Calculated properties

Pb2SSe (R-3m) / DFT (PBEsol) / cell volume per atom: 26.9 Å³ per atom
GeLaSiV2 (Imma, no. 74) / DFT (PBE) / cell volume per atom: 19.2 Å³ per atom
Na2TaNbO6 (C2) / DFT (PBE) / E_f: -2.57 eV per atom
Mg3SSe2 (I-4m2, no. 119) / AM05 / electron effective mass m*: 0.21 m₀